At the r2SCAN meta-GGA level, Fe replacing Li (Fe_Li) in ferroelectric LiTaO₃ in R3c, no. 161 shows a shortest Fe–O bond length, q = +4 of 1.83 Å, an iron displacement from the lattice site in the +4 charge state of 0.27 Å, a shortest Fe–O bond length, q = +2 of 1.95 Å, an iron displacement from the lattice site in the +2 charge state of 0.08 Å, a shortest Fe–O bond length, q = +1 of 2.06 Å and an iron displacement from the lattice site in the +1 charge state of 0.17 Å.

At the DD-RSH-CAM level, Fe on La's site in hexagonal La2O3 in P-3m1 shows a shortest Fe–O bond length, q = +3 of 1.89 Å, an iron displacement from the lattice site in the +3 charge state of 0.63 Å, a shortest Fe–O bond length, q = +2 of 1.89 Å, an iron displacement from the lattice site in the +2 charge state of 0.63 Å, a shortest Fe–O bond length, q = 0 of 1.89 Å and an iron displacement from the lattice site in the 0 charge state of 0.75 Å.